Computed values

HSE06 predicts that PbZnS2 in R-3m has a crystallographic density Dx of 6.637 g/cm3, a mean distance to the closest neighbouring atom of 2.689 Å, an a of 3.873 Å, a lattice parameter c of 19.45 Å and an average Zn-site bond length (6 nearest neighbors) of 2.606 Å.
r2SCAN gives trigonal N₆TiZn₃Zr₂ in P31m, trigonal a crystallographic density Dx of 6.006 g/cm3, a mean distance to the closest neighbouring atom of 2.012 Å, an a of 5.569 Å, a lattice parameter c of 5.254 Å, a mean Zr–neighbor distance (6 nearest neighbors) of 2.213 Å and a mean Ti–neighbor distance (6 nearest neighbors) of 2.154 Å.
r2SCAN gives tetragonal BaLaNb₂O₆ in P4/mmm, tetragonal a crystallographic density Dx of 6.831 g/cm3, a mean distance to the closest neighbouring atom of 2.194 Å, an a of 4.085 Å, a lattice parameter c of 8.130 Å and an average Nb-site bond length (6 nearest neighbors) of 2.040 Å.
r2SCAN gives monoclinic AlGa₄InNP₅ in Cm, monoclinic a crystallographic density Dx of 4.203 g/cm3, a mean distance to the closest neighbouring atom of 2.241 Å, an a of 19.64 Å, a b of 3.812 Å, a lattice parameter c of 6.593 Å and a conventional-cell β of 109.3 degrees.
r2SCAN predicts that cubic AlCuIrPd in F4̄3m, cubic has a crystallographic density Dx of 12.12 g/cm3, a mean distance to the closest neighbouring atom of 2.587 Å, an a of 5.974 Å and an average Pd-site bond length (8 nearest neighbors) of 2.587 Å.
r2SCAN predicts that monoclinic CuK₅O₄ in C2/m, monoclinic has a crystallographic density Dx of 2.811 g/cm3, a mean distance to the closest neighbouring atom of 2.224 Å, an a of 6.192 Å, a b of 10.64 Å, a lattice parameter c of 6.272 Å and a conventional-cell β of 112.6 degrees.
r2SCAN+D3(BJ) gives monoclinic Bi₄Se₅Te in Cm, monoclinic a crystallographic density Dx of 7.498 g/cm3, a mean distance to the closest neighbouring atom of 2.911 Å, an a of 20.03 Å, a b of 4.181 Å, a lattice parameter c of 7.237 Å and a conventional-cell β of 97.00 degrees.
r2SCAN gives orthorhombic MgNbTi in Imm2, orthorhombic a crystallographic density Dx of 4.944 g/cm3, a mean distance to the closest neighbouring atom of 2.885 Å, an a of 2.951 Å, a b of 3.985 Å, a lattice parameter c of 9.429 Å and an average Mg-site bond length (12 nearest neighbors) of 2.989 Å.